- potassium lutetium selenide (KLuSe2) (P-3m1), -2% equibiaxial strain in (10-10): r2SCAN+D3(BJ)-ATM+SOC cell volume per atom 26.9 Å³ per atom
- BeZnSeTe (Pmm2), +2.4% uniaxial strain along [001]: SCAN cell volume per atom 22.5 Å³ per atom
- lanthanum silver molybdenum oxide (LaAgMo2O8) (I-4): SevenNet-l3i5 (machine-learned potential) bulk modulus B 68 GPa
- Mg6STe5 (P31m): r2SCAN orientationally averaged effective hole mass (harmonic average) 0.576 mₑ, maximum zone-centre vibrational frequency of the computational cell 316.0 cm^-1, ΔE_mix vs. P63mc MgTe and P63mc MgS 16.56 meV per atom
- Ta4Pd intermetallic (I4/mmm): HSE06 bulk modulus B 208 GPa
- BIn3P3Sb (Amm2): PBEsol polycrystalline longitudinal sound velocity 4.824 km/s, S-wave velocity of the polycrystalline material 2.665 km/s, Θ_D (elastic) 309.4 K
- CdGa4P4Se (R3m), uniaxial strain ∥ [0001]: +1%: GW (G0W0 from PBE) calculated direct band gap 1.993 eV
- manganese iron boride (MnFeB2) (Amm2), +1.5% equibiaxial strain in (001): MACE-MPA-0 (machine-learned potential) cell volume per atom 8.0 Å³ per atom
- strontium lead tin telluride (SrPb2SnTe4) (P2/m): r2SCAN density 6.681 g cm⁻³, average nearest-neighbour interatomic distance 3.257 Å, lattice parameter along the a axis 8.015 Å, b-axis length 4.627 Å, cell parameter along the c axis 8.039 Å, angle between the a and c axes of the conventional cell 109.4 degrees
- Cu7Ag (Fm-3m): PBEsol lowest zone-center optical phonon frequency (negative if imaginary) 94.05 cm^-1
- P2SiZn (P-4m2): LAK calculated direct band gap 1.274 eV [experiment: P2SiZn (I-42d): smallest direct gap 2.96 eV (298 K)]
- zinc zirconium oxide (Zn2ZrO4) (Imma): LDA formation enthalpy -2.53 eV atom⁻¹
- Br5MoNa2O (I4mm): MACE-MPA-0 (machine-learned potential) (remark: not the ground state; without LO-TO splitting) ω_max(Γ) 903 cm^-1
- V3Co4Zn intermetallic (R-3m): BEEF-vdW DOS within ~0.2 eV of E_F 0.774 states/eV per atom, spin polarization near the Fermi level 85.79 %, highest spin magnetic moment among all atomic sites 1.176 μB
- scandium indium sulfide (ScInS2) (P6_3/mmc), -4.5% equibiaxial strain in (0001): r2SCAN (remark: without LO-TO splitting) ω_max(Γ) 404 cm^-1
- scandium indium aluminum nitride (ScInAlN3) (P3m1): r2SCAN+rVV10 (remark: doubtful) orientationally averaged effective hole mass (harmonic average) 0.692 mₑ
- ordered MoS1.75Te0.25 (R3m): PBEsol elastic stiffness c33 146.1 GPa, elastic stiffness c44 28.85 GPa, Poisson's ratio (Hill) 0.317, polycrystalline longitudinal sound velocity 4.484 km/s, S-wave velocity of the polycrystalline material 2.319 km/s, Θ_D (elastic) 292.3 K
- SiC (Imm2), at 16 GPa: GFN1-xTB (tight binding) lowest zone-center optical phonon frequency (negative if imaginary) 284.8 cm^-1
- lutetium scandium sulfide (LuSc2S3) (P-3m1): MS1 cell volume per atom 18.4 Å³ per atom
- LaIrZn intermetallic (P-6m2): LDA DOS within ~0.2 eV of E_F 0.453 states/eV per atom
- MnCo2Pb intermetallic (Fm-3m): HSEsol magnetic moment per atom 1.90 μ_B/atom
- ZrAlSe (P4/nmm): r2SCAN lowest zone-center optical phonon frequency (negative if imaginary) 98.89 cm^-1
- BaHBrCl (Pm), at 2 GPa: HISS+SOC calculated band gap E_g 6.91 eV
- CoIn2 (P4/mmm): r2SCAN lattice parameter along the a axis 4.453 Å, cell parameter along the c axis 2.900 Å, density 8.332 g cm⁻³, average nearest-neighbour interatomic distance 2.657 Å [experiment: CoIn2 (CuMg2 type, Fddd): density 8.68 g/cm³]